Calculated properties

GaAlO3 in R-3, -1% uniaxial deformation along [11-20] | MACE-MPA-0 (machine-learned potential) | total energy per atom referenced to zero strain 0.927 meV atom⁻¹ | uniaxial stress (tension positive) -3.174 GPa